Calculated properties

When FeGa2Al6 in P-62m is calculated with PBEsol, the C13 is 58.84 GPa, the C33 is 116.4 GPa, the C44 is 42.46 GPa, the max. atomic spin moment ms is 0.443 μ_B, the Poisson's ratio (Voigt–Reuss–Hill average) is 0.277 and the longitudinal sound velocity vl (polycrystalline) is 6.009 km/s.

We ran PET-OMat-S (machine-learned potential) on BaZnCd3 in I4mm and found that its G_VRH is 9.79 GPa, its modulus of elasticity (Hill average) is 26.74 GPa, its C11 is 40.51 GPa, its C12 is 33.29 GPa, its C13 is 25.61 GPa and its C33 is 49.85 GPa.

We ran HSE06 on Zn2CdGe3As6 in C2 and found that its calculated E_gap is 0.00 eV.

When Ca2HgO3 in R-3m is calculated with HSE06, the calculated E_gap is 3.51 eV.

We ran SOGGA on ScMgPd6 in P4/mmm and found that its formation energy from the elements is -0.63 eV atom⁻¹.

We ran PBEsol on AlRhF6 in R-3 (+1.5% axial strain in the [1-100] direction) and found that its energy difference ΔE with respect to the unstrained lattice is 0.502 meV per atom and its uniaxial stress σ (positive in tension) is 0.951 GPa.

We ran r2SCAN on CaAl2B2O7 in R32 (under 2 GPa pressure) and found that its volume change is -1.786 %.

When Nb3WMo6 in Amm2 is calculated with r2SCAN, the mean atomic volume is 16.3 Å3/atom.

When MgCd2F6 in P-31m is calculated with rev-vdW-DF2, the conduction-band effective mass is 0.46 m₀.

We ran PET-OMat-S (machine-learned potential) on Sn3Ge3SeSTe4 in Cm and found that its G_VRH is 15.67 GPa, its modulus of elasticity (Hill average) is 39.82 GPa, its Poisson's ratio (Voigt–Reuss–Hill average) is 0.271, its longitudinal sound velocity vl (polycrystalline) is 2.954 km/s, its transverse wave speed cT in a polycrystalline solid is 1.657 km/s and its Debye temperature ΘD from the average sound velocity is 178.7 K.

When ordered In0.5Al0.5N in I-42d is calculated with r2SCAN, the unit-cell parameter a is 4.709 angstrom, the unit-cell edge length c is 9.183 angstrom, the mass density is 5.540 g/cm^3, the average nearest-neighbor distance is 1.964 angstrom, the shortest In–X distance (X in the first shell) is 2.165 angstrom and the first-shell In bond distance (max.) is 2.165 angstrom.

When CdCN2 in R-3m is calculated with LDA, the average ε∞ is 4.587, the polarization-averaged long-wavelength refractive index is 2.142 and the birefringence Δn (ne − no) is 0.730.